Calculated properties

At the r2SCAN, from the elastic constants level, N2 Y1 Zr1 in R3̄m shows a polycrystalline P-wave velocity VP of 8.04 km/s, a polycrystalline transverse sound velocity of 4.88 km/s and an elastic Debye temperature of 679 K.

According to r2SCAN+rVV10, the (0001) surface of Na3MoCl6 in P-31c has a surface energy of 0.26 J/m².